DFT results

cubic Ba3SnO(110) on fcc Cu(110), fit 4 | r2SCAN+rVV10 | work per unit area to separate the interface into two free surfaces: 1.24 J/m² | shortest distance across the interface: 2.65 Å | ΔΦ (Ba3SnO relative to Cu): -2.72 eV
413 MAX phase AlTi4N3(0001) on NaCl-type TbAs(100) | r2SCAN+rVV10 | work per unit area to separate the interface into two free surfaces: 2.58 J/m² | shortest distance across the interface: 2.58 Å | ΔΦ (AlTi4N3 relative to TbAs): 0.901 eV
ZnS1−xSex (x = 0.875)/GaAs heterostructure on a (110) GaAs substrate | HSE06+SOC | valence band discontinuity ΔEv (positive if higher in ZnS0.125Se0.875): -0.988 eV | calculated energy gap of ZnS0.125Se0.875: 2.34 eV | calculated energy gap of GaAs: 1.30 eV
orthorhombic perovskite-structured CaSnO3(001) with a Ru(0001) overlayer | r2SCAN+rVV10 | interfacial spacing d: 1.36 Å
Mo0.75W0.25Se2 on HfS2 | r2SCAN+rVV10 with HSE06 band edges (remark: this method failed a lab check: barrier for holes) | valence band discontinuity ΔEv (positive if higher in HfS2): -1.32 eV
cubic SrN2O6(111) on cubic Ge(111), fit 3 | r2SCAN+rVV10 | work per unit area to separate the interface into two free surfaces: 0.534 J/m² | shortest distance across the interface: 2.15 Å | dipole potential step across the interface: -0.126 eV
a-SiO2/a-HfO2 (oxide layer: 75% Sr + 25% Mo) | DFT (r2SCAN) (remark: a learned potential made the glass) | ΔVth: -0.851 V | increase in total thickness (Δd): 2.97 Å | excess energy per cation over the crystalline oxide: -1.02 eV
In0.25Al0.0625Ga0.6875As/InxGa1−xP (x = 0.375) heterostructure on a (001) GaAs substrate | HSE06+SOC | conduction band discontinuity ΔEc (positive if higher in In0.375Ga0.625P): 0.399 eV | valence band discontinuity ΔEv (positive if higher in In0.25Al0.0625Ga0.6875As): 0.498 eV | calculated energy gap of In0.25Al0.0625Ga0.6875As: 1.05 eV | calculated energy gap of In0.375Ga0.625P: 1.95 eV